DFT results

Calculations on the (1 1 1) facet of L12 Pt3Fe (8.9 Å thick) with vdW-DF-cx (remark: not the ground state) yield a spin polarisation near the Fermi level of -22.57 % and a largest spin moment on one atom of 3.209 μB.